Calculated properties

cubic Sc2O3 (Ia-3), N on O's site next to interstitial H, charge 0, atom: Sc with 5 O at 2.11 to 2.14 Å, 1 N at 2.14 Å and 1 H at 2.18 Å, 2.1 Å from the defect
functional: HSE06 ΔSCF on r2SCAN geometries
remark: such values missed their lab check, which had only other elements
core-level Sc 2p binding-energy shift (relative to the same site in the perfect crystal): -0.38 eV
core-level Sc 2p binding-energy shift (relative to the mean over Sc's sites in the perfect crystal): -0.41 eV

4H-CSi (#186), pair made of a Sc-on-Si substitution and a B-on-Si substitution, 4H polytype, charge 0, on the Si site with 4 C at 1.88 to 1.89 Å, atom: Sc with 5 C at 2.11 to 2.90 Å, part of the defect
functional: PBEsol ΔSCF on r2SCAN geometries
remark: such values missed their lab check, which had only other elements
core-level Sc 2p binding-energy shift (relative to Sc on Si's site at charge -1): 1.28 eV

wurtzite AlN (P63mc), Ca on Al's site next to Sc on Al's site, charge -1, atom: Sc with 5 N at 2.00 to 2.89 Å, part of the defect
functional: PBEsol ΔSCF on r2SCAN geometries
remark: such values missed their lab check, which had only other elements
core-level Sc 2p binding-energy shift (relative to Sc on Al's site at charge 0): -0.74 eV

wurtzite GaN (P63mc), Sc on Ga's site next to a vacancy of N, charge +1, atom: Sc with 3 N at 2.04 to 2.06 Å, part of the defect
functional: HSE06 ΔSCF on r2SCAN geometries
remark: such values missed their lab check, which had only other elements
core-level Sc 2p binding-energy shift (relative to Sc on Ga's site at charge 0): 0.85 eV